{"compound": "interstitial H in amorphous InGaZnO4 (cooled at 3 K/ps)", "system": "168-atom sample no. 6, Fermi level at the conduction band minimum, against ½H2", "method": "DD-PBE0", "remark": "a learned potential made the glass; the activation energy is too high, to judge by measurements", "sum of the lowest formation energy and the long-range migration barrier, charge +1 [eV]": 0.46}
{"compound": "H interstitial in amorphous In-Hf-Zn-O (In:Hf:Zn = 3:1:2)", "system": "N = 145 atoms, sample 3, EF − E_CBM = 0, with respect to ½H2", "method": "HSE06 (relaxed in HSE06)", "remark": "a learned potential made the glass; the activation energy is too high, to judge by measurements on In-Ga-Zn oxides", "sum of the lowest formation energy and the long-range migration barrier, charge +1 [eV]": 0.35}
{"compound": "H interstitial in amorphous In-Si-Zn-O (In:Si:Zn = 3:1:2)", "system": "N = 145 atoms, sample 2, EF − E_CBM = 0, with respect to ½H2", "method": "HSE06 (relaxed in HSE06)", "remark": "a learned potential made the glass; the activation energy is too high, to judge by measurements on In-Ga-Zn oxides", "sum of the lowest formation energy and the long-range migration barrier, charge +1 [eV]": 0.43}